(102)-oriented Cu2Ga4Te7 surface [C2] | r²SCAN+rVV10 | specific surface energy 0.50 J/m2
(11-22)-oriented MoSi surface [P-6m2] | DFT (r2SCAN) | specific surface energy 2.40 J/m2
(211)-oriented NiCuAl2 surface [Fm-3m], spin polarization neglected | DFT (r2SCAN) | specific surface energy 1.82 J/m2
TiO2 [Pbcn], (001) surface | DFT (r2SCAN) | specific surface energy 1.28 J/m2; vs observed: TiO2 (rutile, P42/mnm): mean surface energy 2.2 J/m² (surface enthalpy)